First-principles data

According to DD-PBE0 on HSE06 geometries, aluminum replacing silicon in zircon (ZrSiO4) (charge 0, spin 1/2, about Cs symmetry, nucleus: Al with 4 O at 1.70 to 1.82 Å, part of the defect, 1.82 Å from the atom with the most spin) (remark: a lower, rearranged state exists) has a net spin on the atom (in its Voronoi cell) of -0.005 electrons.
At the r2SCAN on HSE06 geometries level, selenium replacing nitrogen in β-Si3N4 (charge -2, spin 1/2, on the N site with 3 Si at a mean 1.74 Å, about C1 symmetry, nucleus: Si with 4 N at 1.71 to 1.74 Å, 3.02 Å from the atom with the most spin) (remark: this charge is never the stable one) shows a net spin on the atom (in its Voronoi cell) of 0.018 electrons.
At the DD-PBE0 on HSE06 geometries level, a substitutional gold impurity neighboring an interstitial lithium atom in Si-I (charge +1, spin 3/2, about C3v symmetry, nucleus: Au with 4 Si at 2.42 to 2.47 Å and 1 Li at 2.47 Å, part of the defect and with the most spin) (remark: the ground state is unsure) shows a net spin on the atom (in its Voronoi cell) of 0.418 electrons.
According to r2SCAN on HSE06 geometries, a substitutional germanium impurity neighboring a substitutional oxygen impurity in cubic diamond (C) (charge -1, spin 1/2, about C1 symmetry, nucleus: O with 1 C at 1.31 Å and 1 Ge at 1.71 Å, part of the defect, 1.88 Å from the atom with the most spin) has a net spin on the atom (in its Voronoi cell) of 0.091 electrons.